At the r2SCAN+rVV10 level, TaSnCu2Te5 in C2 shows an average volume per atom of 31.5 Å^3/atom.

At the r2SCAN meta-GGA level, magnesium metaborate (MgB2O4) in C2/c shows an average volume per atom of 7.8 Å^3/atom.

At the r2SCAN+rVV10 level, CdNaOF in P4/mmm shows an average volume per atom of 12.6 Å^3/atom.

According to r2SCAN+U, NiTiSiO5 in Cc has an average volume per atom of 10.8 Å^3/atom.

According to r2SCAN meta-GGA, Au2Pd2Co in I4/mmm has an average volume per atom of 15.3 Å^3/atom.

According to r2SCAN+rVV10, GaInSbSe in P-3m1 has an average volume per atom of 29.3 Å^3/atom.

At the r2SCAN+rVV10 level, NiVTeS3 in P4mm shows an average volume per atom of 18.1 Å^3/atom.

According to r2SCAN+rVV10, Zn3Cu2S4 in Cm has an average volume per atom of 18.5 Å^3/atom.